KMgNpTe3 (potassium magnesium neptunium telluride) (#11); r²SCAN+rVV10; electron band mass: 1.30 mₑ
Tl2YNpSe4 (thallium yttrium neptunium selenide) (#10); r²SCAN+rVV10; electron band mass: 0.66 mₑ
Li3Tl3ZnBr8 (lithium thallium zinc bromide) (#166); r²SCAN+rVV10; electron band mass: 0.44 mₑ
TlCu2ZrCl8 (thallium copper zirconium chloride) (#2); r²SCAN+rVV10; electron band mass: 8.80 mₑ
Ge1 Na1 O4 Rh1 (#74); r2SCAN; electron band mass: 0.87 mₑ
Rb4PbO4 (rubidium lead oxide) (#2); r2SCAN; electron band mass: 0.54 mₑ
Ag1 S2 Sb1 (#13); r2SCAN; electron band mass: 0.45 mₑ
Li4Mn3Cr(PO4)4 (Pm); r²SCAN+U; electron band mass: 4.70 mₑ